(101)-oriented alpha-cristobalite SiO2 with 4.9 Q3 Si-OH surface sites per nm², band of the Si-O stretch of O bonded to Si and Y (the lower in wavenumber of 2 such; one mode per cell) at the reacting site after the step Y-O-H* + HfCl4 → Y-O-HfCl3* + HCl (earlier: YCp3 binds at O-H and loses Cp as CpH, then H2O replaces the grafted group's Cp with OH, releasing CpH (twice)), lateral cell size 1.6 nm² / GGA-PBEsol (remark: not checked against measurements; another conformer than in r2SCAN+rVV10; one OH had gained or lost an atom beforehand, which the equation doesn't show; the product may have lower forms) / infrared intensity per cell for polarization perpendicular to the surface: 0.5 km/mol
Si (001) (2×1 phase, H-capped elsewhere), band of the antisymmetric C-H stretch of CH3 bonded to Si (2 modes per cell) at the reacting site after the step SiH3CH3(g) → SiH3* + CH3* (at the two atoms of one dimer (bare Si and bare Ge)), lateral cell size 2.4 nm² / GGA-PBEsol (remark: not checked against measurements; the product may have lower forms) / infrared intensity per cell for polarization perpendicular to the surface: 0.0 km/mol